DFT results

With r2SCAN, we obtain for rhombohedral Mo₂Si₅C₇ (space group R3m) a density of states within about 0.4 eV of the Fermi level of 0.254 states/eV per atom. With r2SCAN, we obtain for the (112̄0) facet of trigonal Li₂UN₂ (space group P3̄m1) (6.9 Å thick layer) a density of states within about 0.2 eV of the Fermi level of 0.300 states/eV per atom, a spin polarisation near the Fermi level of 99.97 % and a largest spin moment on one atom of 1.902 μB. Calculations on BaPt4Ge12 (space group Im-3) with PBEsol yield a density of states within about 0.4 eV of the Fermi level of 0.475 states/eV per atom. Calculations on tetragonal IrFe₈ (space group I4/mmm) with HSE06 yield a net moment of 2.68 μB/atom. With PBEsol+DMFT, we obtain for Pd substituting for Rh in MnRh2S4 (space group I41/amd) (1 in 8) a largest lasting moment of a d shell in the paramagnet of 4.678 μB and a largest instantaneous moment of a d shell of 4.716 μB. Calculations on a slab model of the (101̄1) surface of Ta₅Nb₂Ni₆ (thickness ≈ 8 Å, indices referred to the ordered cell) with HISS yield a calculated band gap of 0.00 eV. Calculations on a gallium-for-aluminum substitution (GaAl) in orthorhombic YPd₅Al₂ (space group Fmmm) (on 1 of 8 sublattice sites) with HSE06 yield a substitution energy of 0.61 eV. With r2SCAN+D3(BJ)-ATM, we obtain for HfZrTa2Sn2 (space group Fmm2) a volume of 20.8 Å³/atom.